DFT results

formula  symmetry  case  theory  remark  result
Zn at the Σ7 (321)[$\bar{1}$11] symmetric tilt grain boundary in bcc Mo  -  one solute atom per 0.93 nm²  PBEsol  only its sign in r2SCAN was checked against measurements  Rice-Wang embrittlement energy per solute atom, signed negative for embrittlers and positive for cohesion enhancers, solute at its lowest-energy site on either fracture surface -0.75 eV
single-silanol-terminated (101) surface of α-cristobalite SiO$_{2}$ with a hydroxyl density of 4.9 nm⁻²  -  etch step (*O)3SiF + CHF3(g) → (*O)2SiF2 + *OCHF2 (CHF3 breaking the Si-O back bond), 1.63 nm² cell  HSE06-D3(BJ)//r2SCAN+rVV10  not checked against measurements  energy of adsorption before reaction (negative = favourable) -0.31 eV; E$_{rxn}$ (product minus isolated reactants) 0.49 eV
pristine surface of amorphous InGaZnO$_{4}$  -  Zn atom (bonded to 2 Cl, and to 2 O of the surface) of intact adsorbed ZnCl2, coverage 0.86 per nm²  r2SCAN ΔSCF on r2SCAN+rVV10 geometries  its lab check passed, but had no case like this; one small patch, and a learned potential made the glass  XPS chemical shift of Zn 2p3/2 from the substrate component 1.22 eV; Zn 2p3/2 initial-state shift vs. the substrate line 1.04 eV; core-hole screening contribution to the Zn 2p3/2 BE shift relative to the substrate signal 0.18 eV
romarchite (stannous oxide)  -  La-for-Sn substitution, with the pure elements as reservoirs  HSE06  an unsure finite-size correction; a hybrid suits this metal reservoir poorly; not checked against measurements  defect formation energy at mid-gap -3.89 eV; equilibrium charge state for a mid-gap Fermi level 1 e; energy of formation for net charge +1 with the electron chemical potential at the VBM -4.06 eV
amorphous indium gallium zinc oxide with an atomic ratio of In:Ga:Zn = 1:3:2  -  H atom (neighbours Zn at 1.80 Å (which has 3 O); nearest O at 2.08 and 2.75 Å) with the most spin in its sphere at an O vacancy holding two H (charge +1; as two H on metals; the missing O was bonded to 1 In, 1 Ga and 2 Zn; nearest metals Ga at 1.7 Å, Zn at 1.9 Å, Zn at 2.3 Å, In at 2.8 Å and Zn at 3.5 Å)  HSE06 on r2SCAN geometries  a learned potential made the glass; this form is never the stable one in HSE06  atomic s spin population ρ$_{s}$ in the PAW sphere 0.294 electrons
Si(100)-(2×1), with one H on each dimer atom  -  gain peak (mostly the antisymmetric C-H stretch of CH3 bonded to Si) in the infrared difference spectrum (after less before, reacting groups only, field normal to the surface, 20 cm-1 line width) of the step Si-H* + SiMe3Cl → Si-SiMe3* + HCl, 1.2 nm² cell  r2SCAN+rVV10  not checked against measurements; this method's intensities are noisy on Si and Ge, and weak ones by twofold or more; the product may have lower forms  increase in I$_{IR}$ per cell, reported as one line of the same peak amplitude 12 km/mol
Cu (copper)  No. 225  freestanding 1.14-nm-thick (110)-oriented thin film, 9 atomic layers  PBEsol on rescaled r2SCAN geometries  this method missed its lab check on elements' work functions  electron work function 4.43 eV
substitutional Ag on the W site in amorphous Ta$_{40}$W$_{35}$Si$_{25}$  -  mean over sites  r2SCAN  not checked against measurements; a learned potential made the glass; only 1 site gave a value; sites were chosen for an easy hop of the host's atom  solute–vacancy binding energy for an adjacent W vacancy (positive = attraction) 0.19 eV; migration barrier into a neighboring W vacancy 1.90 eV; vacancy-hop activation energy relative to W self-diffusion (migration barrier difference minus binding energy) -1.06 eV
hydroxylated monoclinic HfO2(-111), with 2.3 terminal OH and 2.3 bridging OH per nm²  -  band of the torsion of OH bonded to Hf (mixed with the Hf-O stretch of OH bonded to Hf; one mode per cell) at the reacting site before the step O-H* + SiMe3(NMe2) → O-SiMe3* + HNMe2, 1.3 nm² cell  PBEsol  not checked against measurements; rough, from few k-points  in-plane IR intensity per cell (x + y) 41 km/mol
β-Si$_{3}$N$_{4}$(0001) with 6.0 F and 6.0 NH per nm² and adsorbed C$_{2}$H$_{6}$  -  coverage 0.67 per nm², intact  r2SCAN+rVV10  -  slab deformation energy 0.00 eV; energy cost of distorting the adsorbate from its free geometry to its adsorbed geometry 0.00 eV; interaction energy of the strained adsorbate and surface in the distortion/interaction analysis -0.28 eV; nonlocal dispersion contribution to the adsorption energy -0.18 eV
Ru(tmm)(CO)2 adsorbed on Ru(10-11)  -  tmm: trimethylenemethane  r2SCAN+rVV10//rev-vdW-DF2  the same calculation in rev-vdW-DF2 missed its lab check  formation energy relative to Ru(s), CH$_{4}$(g), H$_{2}$O(g) and H$_{2}$(g) 5.02 eV
amorphous In-Ga-Zn oxide (In:Ga:Zn = 2:1:1)  -  O atom (bonded to 3 In and 1 Ga at 2.00 to 2.26 Å), defect-free, quenched sample 6  HSE06 on r2SCAN geometries  such values missed their lab check; a learned potential made the glass  oxygen-17 quadrupolar coupling C_Q -1.57 MHz